DFT results

Within r²SCAN, Sr3Pd7Ga2 (R-3m) is found to have a worst-axis resistivity scaling figure of merit ρ_0 × λ of 33.8 ×10⁻¹⁶ Ω m². LaY2Ag4Sn4 (Immm) was studied in r²SCAN, where its worst-axis resistivity scaling figure of merit ρ_0 × λ equals 58.1 ×10⁻¹⁶ Ω m². Ca2GeN (Cmcm) was studied in r²SCAN, where its worst-axis resistivity scaling figure of merit ρ_0 × λ equals 509 ×10⁻¹⁶ Ω m². Within r²SCAN, LaZrRh (P4/nmm) is found to have a worst-axis resistivity scaling figure of merit ρ_0 × λ of 12.2 ×10⁻¹⁶ Ω m². Within r²SCAN, Y3HfAl8 (P3m1) is found to have a worst-axis resistivity scaling figure of merit ρ_0 × λ of 33.0 ×10⁻¹⁶ Ω m². LaNi2GaSb (P4/nmm) was studied in r²SCAN, where its worst-axis resistivity scaling figure of merit ρ_0 × λ equals 27.1 ×10⁻¹⁶ Ω m². Pd2PtAg2Au2 (C2/m) was studied in r²SCAN, where its worst-axis resistivity scaling figure of merit ρ_0 × λ equals 20.4 ×10⁻¹⁶ Ω m². Hf3Pt12Zn (P4/mmm) was studied in r²SCAN, where its worst-axis resistivity scaling figure of merit ρ_0 × λ equals 42.8 ×10⁻¹⁶ Ω m².